DFT results

With r2SCAN, we obtain for Sn at the coincidence interface of Rh(111) with O-terminated α-quartz SiO2(0001) (most stable site, one solute atom per 0.81 nm², matched at 13:4 surface cells, rotated by 13.9°, SiO2 strained by -1.5% and -1.5%) (remark: an idealized interface, with no sites tried inside the SiO2) a nearest O neighbour distance from the Sn solute of 2.18 angstrom, a nearest Rh neighbour distance from the Sn solute of 2.66 angstrom, a Bader charge of the Sn solute of 1.17 e and a Voronoi polyhedral volume of the Sn solute atom of 15.0 Å³.